* RuCu2Co2 (space group I4/mmm): GGA-PBE density of states within about 0.2 eV of the Fermi energy 0.978 states/eV per atom, spin polarisation near the Fermi level -34.51 %, largest atomic spin magnetic moment 1.640 μ_B
* ordered ReS0.5Se1.5, two-dimensional (2D) nanosheet: DFT-LDA density of states within about 0.2 eV of the Fermi energy 0.237 states/eV per atom